{"compound": "La₂Au₃ZnGa₄", "space_group": "P4̄m2", "system": "Ga-site In (site 1 of 3), 1 in 16", "method": "GGA-PBEsol", "energy of substitution [eV]": 0.37}
{"compound": "Ta₅Ru₆Cu", "space_group": "Immm", "system": "(001)-oriented surface, 13.1 Å film", "method": "PET-OMat-S (machine-learned potential)", "surface energy σ [J m⁻²]": 2.32}
{"compound": "LiCa₄B₃N₆", "space_group": "Im3̄m", "system": "Ca-site Sb, 12.5% Sb", "method": "DD-RSH-CAM", "remark": "doubtful", "theoretical largest eigenvalue gap in the neighborhood of the Fermi level [eV]": 2.943, "net spin magnetic moment per cell [Bohr magnetons]": 0.500, "maximum spin magnetic moment on a single atom [Bohr magnetons]": 0.165}
{"compound": "La₃PdPt₃Ga₄", "space_group": "Imm2", "method": "GGA-PBEsol", "Pt–neighbour distance averaged over the 3 closest atoms [angstrom]": 2.523}
{"compound": "Nb5CrCN5", "space_group": "Pm", "system": "Ti substituting for Nb (site 2 of 5), 1 in 10", "method": "HSE", "remark": "not the ground state; doubtful: it includes the strain energy of another functional's geometry", "energy of substitution [eV]": -1.26}
{"compound": "Cd₅Zn₂Se₇", "space_group": "R3m", "system": "Cd-site Ag (site 3 of 5), 6.67% Ag", "method": "r²SCAN", "a [angstrom]": 4.220, "c [angstrom]": 73.27, "mean dopant–neighbour distance over the 4 closest atoms [angstrom]": 2.601, "relative change in volume per atom [%]": -0.502}
{"compound": "CaSc₂Zn₉", "space_group": "C2/m", "system": "neutral Zn antisite on the Sc site, 36-atom cell", "method": "DFT-LDA", "electronic density of states near the Fermi level (within about 0.4 eV) [states/eV per atom]": 0.507}
{"compound": "Ga₃AlSe₂S₂", "space_group": "P3m1", "system": "neutral Ga antisite on the Se site (site 1 of 2), 32-atom cell", "method": "HSE06+D3(BJ)", "remark": "doubtful: the moment doesn't fit the electron count, so bands are partly filled on this k-mesh", "theoretical energy gap between occupied and unoccupied states [eV]": 0.000, "net spin magnetic moment per cell [Bohr magnetons]": 1.5, "maximum spin magnetic moment on a single atom [Bohr magnetons]": 0.262}
{"compound": "rock-salt TiC", "space_group": "Fm-3m", "method": "r²SCAN+SOC", "electronic density of states near the Fermi level (within about 0.4 eV) [states/eV per atom]": 0.132}
{"compound": "Cu₂In₃GaTe₈", "space_group": "F222", "method": "GGA-PBEsol", "ΔH_f [eV/atom]": -0.17}
{"compound": "BaSn₂Te₃", "space_group": "Pmc2₁", "method": "PET-MAD-S 1.6 (machine-learned potential)", "K_0 [GPa]": 28}
{"compound": "CrNiP", "space_group": "P6̄2m", "system": "neutral vacant P site (9-fold site), 27-atom cell", "method": "r²SCAN", "electronic density of states near the Fermi level (within about 0.4 eV) [states/eV per atom]": 0.574, "spin polarization ratio near the Fermi energy [%]": 37.75, "net spin magnetic moment per cell [Bohr magnetons]": 28.74, "maximum spin magnetic moment on a single atom [Bohr magnetons]": 3.396}
{"compound": "Mn6Co5Ge", "space_group": "Cmmm", "method": "PET-OMat-S (machine-learned potential)", "volume per atom [Å³/atom]": 12.2}
{"compound": "Eu₄NiPtCu₂Al₈", "space_group": "Cm", "method": "GGA-PBEsol", "ΔH_f [eV/atom]": -0.54}
{"compound": "BiRu₃O₆", "space_group": "R3", "system": "Ru-site Pb (site 2 of 3), 1 in 9", "method": "r²SCAN", "electronic density of states near the Fermi level (within about 0.4 eV) [states/eV per atom]": 0.573}
{"compound": "Ca₃Pd₂Sn₃", "space_group": "C2/m", "system": "(010)-oriented surface, 9.2 Å film", "method": "HSE", "remark": "doubtful: it includes the strain energy of another functional's geometry", "surface energy σ [J m⁻²]": 0.95}